First-principles data

Calculations on V_O filled by one H in low-density amorphous InGaZnO₄ (mass density 4.75 g/cm³) (mean over sites) with DD-PBE0 (remark: a learned potential made the glass; not checked against measurements) yield a lowest single-hop barrier (charge +1, from H on metal to a hydroxyl) of 1.35 eV and a lowest single-hop barrier (charge +1, H moves among the metals) of 1.65 eV.

Calculations on a C atom (in C4H10Al; bonded to 3 H and C; 1.5 Å above the adsorbate-free surface's top heavy atom) of the adsorbed product of the step O-H* + AlEt3 → O-AlEt2* + C2H6 on α-cristobalite SiO2(101) with 4.9 single silanols per nm² (coverage 0.61 per nm²) with PBEsol ΔSCF on r²SCAN+rVV10 geometries (remark: its lab check passed, but had no case like this; the product may have lower forms) yield a core-level C 1s binding energy (from the vacuum level of the adsorbate-free surface, calibrated to one measured line) of 289.46 eV.

With rev-vdW-DF2//r²SCAN+rVV10, we obtain for the reaction [C6H13S]* + Hf(NMe2)4 → NMe2* + [C6H13S]Hf(NMe2)3 (Hf(NMe2)4 = tetrakis(dimethylamido)hafnium) at a full inhibitor layer of hexanethiol (bound by HexSH → C6H13S* + ½ H2; 5.7 per nm²), less one molecule per cell, on Ru(0001) (clean surface) (1.57 nm² cell) (remark: not checked against measurements; from a constrained structure, not a true saddle) a transition-state energy (relative to the separated reactants) of 4.61 eV and an activation barrier (from the adsorbed state) of 5.26 eV.